Simulation summary

Q: What does r2SCAN+U give for quadruple perovskite SmCu3Mn4O12?
A: The Drude plasma frequency is 2.04 eV, the √⟨v_F²⟩ is 3.38 ×10⁵ m/s, the λ × ρ0 is 42.3 ×10⁻¹⁶ Ω m² and the current spin polarisation P is 100 %.

Task: estimate the DFT (r2SCAN) result for Li6Mg3Zn (P21/m).
Answer: Drude plasma frequency 5.44 eV, √⟨v_F²⟩ 7.42 ×10⁵ m/s, λ × ρ0 13.2 ×10⁻¹⁶ Ω m², lowest plasma frequency ωp 4.98 eV, maximum Drude plasma frequency 5.91 eV and ρ0λ along the best axis 11.3 ×10⁻¹⁶ Ω m²

Q: What does DFT (r2SCAN) give for MnRuRhSn (F-43m, #216)?
A: The Drude plasma frequency is 3.97 eV, the √⟨v_F²⟩ is 4.20 ×10⁵ m/s and the λ × ρ0 is 13.9 ×10⁻¹⁶ Ω m².

Task: estimate the DFT (r2SCAN) result for V6MnFe (I4/mmm).
Answer: Drude plasma frequency 3.89 eV, √⟨v_F²⟩ 3.30 ×10⁵ m/s, λ × ρ0 11.5 ×10⁻¹⁶ Ω m², lowest plasma frequency ωp 2.64 eV, maximum Drude plasma frequency 4.38 eV and ρ0λ along the best axis 9.13 ×10⁻¹⁶ Ω m²

Task: estimate the DFT (r2SCAN) result for Mg2CuIn (P6_3/mmc, #194).
Answer: Drude plasma frequency 5.60 eV, √⟨v_F²⟩ 9.37 ×10⁵ m/s, λ × ρ0 15.7 ×10⁻¹⁶ Ω m², lowest plasma frequency ωp 4.47 eV, maximum Drude plasma frequency 6.09 eV and ρ0λ along the best axis 14.2 ×10⁻¹⁶ Ω m²

Task: estimate the DFT (r2SCAN) result for Ca4Pt3Ag (Pmm2).
Answer: Drude plasma frequency 3.68 eV, √⟨v_F²⟩ 6.74 ×10⁵ m/s, λ × ρ0 25.8 ×10⁻¹⁶ Ω m², lowest plasma frequency ωp 2.86 eV, maximum Drude plasma frequency 4.32 eV and ρ0λ along the best axis 20.2 ×10⁻¹⁶ Ω m²

Task: estimate the DFT (r2SCAN) result for Ca2MgIn6 (P6/mmm, #191).
Answer: Drude plasma frequency 5.84 eV, √⟨v_F²⟩ 9.44 ×10⁵ m/s, λ × ρ0 14.1 ×10⁻¹⁶ Ω m², lowest plasma frequency ωp 5.43 eV, maximum Drude plasma frequency 6.58 eV and ρ0λ along the best axis 11.4 ×10⁻¹⁶ Ω m²

Task: estimate the DFT (r2SCAN) result for Sr5Mg24 (I-43m, #217).
Answer: Drude plasma frequency 3.14 eV, √⟨v_F²⟩ 4.04 ×10⁵ m/s and λ × ρ0 21.8 ×10⁻¹⁶ Ω m²